Simulation summary

r²SCAN+rVV10 gives a neutral H interstitial in VMnRbBr$_6$ in P312, trigonal (periodic cell with 27 atoms) a spin polarization around the Fermi energy of 100 %, a net spin magnetic moment per cell of 22 μB and a max. atomic spin moment m$_s$ of 4.587 μB.

optB86b-vdW predicts that SbAs$_2$Se$_6$ (110) in C2/c, monoclinic (15.8 Å thin film) (remark: doubtful: it includes the strain energy of another functional's geometry) has a surface energy of 0.36 J m-2.

GGA-PBEsol gives a neutral Ni monovacancy in NiPd$_2$ in I4/mmm, tetragonal (in the palladium-rich limit, using a cell of 27 atoms) a defect formation enthalpy ΔH$_f$ of 1.22 eV.

GGA-PBEsol predicts that Sb at the Te position in GaZn$_2$CuTe$_4$ in I-42m, tetragonal (site fraction 1/16) has an energy of substitution of 1.04 eV.